{"formula": "AsSbCl3I3", "case": "sheet", "xc": "PBE0@PBE", "calculated band gap [eV]": 4.58}
{"formula": "K2SeBr6", "sg": "I4/mmm", "xc": "GGA-PBE", "calculated band gap [eV]": 1.67}
{"formula": "zincblende MgSe", "xc": "HSE06@PBE", "calculated band gap [eV]": 3.56, "experimental value": "band gap 4.05 eV (zinc blende, 300 K)"}
{"formula": "BeCdSn2P4", "sg": "I-4", "case": "(100) surface, 11.3 Å film", "xc": "HSE06@PBE", "calculated band gap [eV]": 1.49}
{"formula": "PdNi2", "sg": "P-3m1", "case": "(11-20) facet, d_slab = 4.0 Å", "xc": "GGA-PBE", "calculated band gap [eV]": 0.00}
{"formula": "Ga2SeS", "sg": "P3m1", "case": "sheet, 1-layer-thick film", "xc": "HSE06@PBE", "calculated band gap [eV]": 3.09}
{"formula": "HfZr4N5", "sg": "I4/m", "case": "(001) surface, 6.8 Å film", "xc": "vdW-DF-C09", "calculated band gap [eV]": 0.00}
{"formula": "Mg3Cd3SeTe5", "sg": "Cm", "xc": "GGA-PBE", "calculated band gap [eV]": 1.48}